{"compound": "InZr2C", "space_group": "R-3m", "system": "substitutional magnesium on the indium site, sublattice concentration 1/7", "method": "MS1", "remark": "doubtful: it includes the strain energy of another functional's geometry", "substitutional energy [eV]": 0.91}
{"compound": "Cu3AsS4", "space_group": "I-42m", "system": "Mn substituting for Cu (site 1 of 2), 1 in 12", "method": "r2SCAN", "substitutional energy [eV]": -0.78}
{"compound": "In3RhScMg", "space_group": "Pmma", "system": "substitutional tantalum on the scandium site, sublattice concentration 1/4", "method": "PBEsol", "substitutional energy [eV]": 2.73}
{"compound": "Rh3BSn", "space_group": "I4/mcm", "system": "substitutional antimony on the tin site, sublattice concentration 1/6", "method": "r2SCAN+SOC", "substitutional energy [eV]": 0.37}
{"compound": "Pd2LaMg10", "space_group": "Fmmm", "system": "substitutional calcium on the lanthanum site, sublattice concentration 1/4", "method": "MACE-MPA-0 (machine-learned potential)", "substitutional energy [eV]": 0.31}
{"compound": "CuYSrS3", "space_group": "Cmcm", "system": "substitutional cadmium on the yttrium site, sublattice concentration 1/6", "method": "HSE06", "remark": "doubtful: it includes the strain energy of another functional's geometry", "substitutional energy [eV]": 6.09}
{"compound": "YTaN2", "space_group": "R-3m", "system": "La substituting for Y, 1 in 7", "method": "r2SCAN", "substitutional energy [eV]": 1.20}
{"compound": "Ir2RuSi2", "space_group": "P-3m1", "system": "substitutional palladium on the iridium site, sublattice concentration 1/12", "method": "optB88-vdW", "remark": "doubtful: it includes the strain energy of another functional's geometry", "substitutional energy [eV]": -0.09}
{"compound": "NbSe2", "space_group": "P63/mmc", "system": "substitutional bromine on the selenium site (site 2 of 2), sublattice concentration 1/32", "method": "r2SCAN+D3(BJ)", "remark": "doubtful: the cells may differ in a second way, such as a distortion that only some of them made, so their differences needn't come from the stated change", "substitutional energy [eV]": -0.72}
{"compound": "Au3CuIn2", "space_group": "P4mm", "system": "Pb substituting for In (next to 6 Au and 4 Cu), 1 in 8", "method": "HSE06", "substitutional energy [eV]": 0.71}
{"compound": "Al5InP6", "space_group": "C222", "system": "substitutional silicon on the phosphorus site (next to 3 Al and 1 In), sublattice concentration 1/12", "method": "r2SCAN", "remark": "doubtful", "substitutional energy [eV]": 2.61}
{"compound": "CoAu2In2", "space_group": "P3m1", "system": "Cu substituting for Au (11-fold site), 1 in 12", "method": "SOGGA", "remark": "doubtful: it includes the strain energy of another functional's geometry", "substitutional energy [eV]": 0.30}
{"compound": "In2Sc3Y2N7", "space_group": "R3m", "system": "substitutional arsenic on the nitrogen site (site 3 of 7), sublattice concentration 1/21", "method": "r2SCAN", "substitutional energy [eV]": 3.55}
{"compound": "Ag3SbS2Se2", "space_group": "C2", "system": "substitutional bromine on the sulfur site, sublattice concentration 1/8", "method": "PBEsol", "substitutional energy [eV]": -0.38}
{"compound": "In5Ti2", "space_group": "P4/mbm", "system": "substitutional mercury on the indium site (site 1 of 2), sublattice concentration 1/20", "method": "LDA", "remark": "doubtful: it includes the strain energy of another functional's geometry", "substitutional energy [eV]": -0.54}
{"compound": "ZnPt9Hf2", "space_group": "P4/mmm", "system": "substitutional zirconium on the hafnium site, sublattice concentration 1/8", "method": "r2SCAN", "substitutional energy [eV]": 0.14}